β-Si3N4, O at the N position, charge +1, on the N site with 3 Si at 1.73 Å, atom: N with 3 Si at 1.71 to 1.75 Å, 2.8 Å from the defect; DFT (r2SCAN); ground-state Bader charge of N: -2.31 e; shift in the QTAIM atomic charge of N from its value in the defect-free crystal: 0.00 e